Simulation summary

HSE06 on r2SCAN geometries run on amorphous InGaZnO4 quenched at 270 K/ps, O vacancy (charge +1; the missing O was bonded to 1 In, 1 Ga and 2 Zn; nearest metals Ga at 1.9 Å, In at 2.2 Å, Zn at 2.4 Å, Zn at 2.6 Å and Ga at 3.4 Å) (remark: not checked against measurements; a learned potential made the glass; this form is never the stable one in HSE06) finished: square root of the second central moment of the full EPR spectrum due to In, Ga and H hyperfine interactions = 92.1 mT, standard deviation of the full EPR spectrum due to In, Ga and H hyperfine splittings excluding the largest-contributing nucleus = 40.2 mT, fractional spin participation ratio in a supercell of approximately 170 atoms = 0.034